| formula | case | theory | remark | segregation energy from a substitutional site in bulk CoSi2 (negative if bound) (most stable site) [eV] |
|---|---|---|---|---|
| substitution of Si by Ti at the coincidence interface formed by the Si-terminated (111) surface of CoSi$_{2}$ and the N-terminated (0001) surface of WC-type TaN | areal solute density 1/0.86 nm⁻², commensurate 7:12 surface cells, θ = 10.9°, ε(TaN) = -2.2%, -2.2% | GGA-PBEsol | not checked against measurements; an idealized interface, with no sites tried inside the TaN; a lower structure may exist; the clean interface may be only metastable | -2.08 |